At the DFT-r2SCAN level, an In atom (bonded to 5 O; to 6 O without the defect; 3.61 Å from the defect) at interstitial H (charge -1; as a hydroxyl; nearest metals Ga at 2.3 Å, Ga at 2.8 Å, In at 3.3 Å, In at 3.3 Å and In at 3.6 Å) in amorphous InGaZnO4 (cooled at 270 K/ps) (remark: not checked against measurements; a learned potential made the glass; metals trap two of the electrons, and in HSE06 such forms are almost never as stable as charge +1; without the cell's charged background, about 0.2 eV higher per unit of positive charge; with the core hole its sign may differ) shows an In 1s BE shift (initial state only) vs. mean In BE of the defect-free film of -0.30 eV and an In 1s binding energy shift in the initial-state approximation, relative to the same atom without the defect of -0.06 eV.